First-principles data

When AlGaS₂Se (space group Cm) is calculated with PET-OMat-S+D3(BJ) (machine-learned potential), the enthalpy of formation is -0.86 eV/atom. We ran PBEsol on low-temperature orthorhombic NaCN (space group Pmmn) and found that its enthalpy of formation is -0.13 eV/atom. As measured, NaCN (Fm-3m) has a formation enthalpy of -87.49 kJ/mol (298 K). When W₄TiSi₁₀ (space group I4/mmm) is calculated with rev-vdW-DF2, the enthalpy of formation is -0.26 eV/atom. We ran LDA on HfTe₅ (space group Cm) and found that its enthalpy of formation is -0.41 eV/atom. When ordered Ba₀.₈Sr₀.₂Zn (space group P4/mmm) is calculated with PET-OMAD-S (machine-learned potential), the enthalpy of formation is -0.12 eV/atom. When ZrNb2C3 (space group Immm) is calculated with PBEsol, the enthalpy of formation is -0.74 eV/atom. We ran HSE06+D3(BJ) on SiBiTe₃ (space group P3̄1m) and found that its enthalpy of formation is -0.20 eV/atom. When BaIr2In5 (space group Immm) is calculated with r2SCAN, the enthalpy of formation is -0.43 eV/atom.